Simulation summary

Task: estimate the r2SCAN result for FeBe (P63/mmc).
Answer: cell volume per atom 9.7 Å³ per atom

Task: estimate the r2SCAN result for CrVSiN4 (Imma).
Answer: cell volume per atom 9.2 Å³ per atom

Task: estimate the r2SCAN+rVV10 result for orthorhombic Cd2MgS3 (Imm2).
Answer: cell volume per atom 24.1 Å³ per atom

Q: What does r2SCAN+rVV10 give for trigonal Cr5Cu2Se8 (P-3m1)?
A: The cell volume per atom is 19.3 Å³ per atom.